Simulation summary

| Crystal | System | Functional | Remark | Result |
|---|---|---|---|---|
| m-Hf$_{0.5}$Zr$_{0.5}$O$_2$ (-101) slab in vacuum (P21/c, 8 cation layers) | Hf and Zr ordered on alternate planes, each surface having 1 × (2 N in place of 3 O) per 35 Å² | r2SCAN+rVV10 | not checked against measurements | surface energy σ (mean of both faces, relative to the crystal and free NH3 and H2O at 0 K) 3.86 J/m2; E$_{rel}$ w.r.t. bulk monoclinic P21/c, NH$_3$(g) and H$_2$O(g) at 0 K 1056.3 meV per cation; energy of the substituted film plus released H$_2$O minus that of the bare film plus consumed NH$_3$, per 3 O replaced by 2 N 4.675 eV; magnitude of the vacuum potential step across the slab 0.01 eV; IP − IP_bare (each from the bulk valence band edge and averaged over both faces) 0.28 eV |
| a free-standing (010) film of 6 cation layers cut from monoclinic (P21/c) ZrO2 | at -3% biaxial strain, bare | r2SCAN+rVV10 | not checked against measurements | surface energy σ (mean of both faces, relative to the equally strained crystal) 1.65 J/m2; energy relative to the unstrained bulk monoclinic (P21/c) phase 480.0 meV per cation; total energy of the uncleaved crystal at matching strain relative to that of undeformed monoclinic bulk (space group P21/c) 48.2 meV per cation; magnitude of the vacuum potential step across the slab 0.00 eV |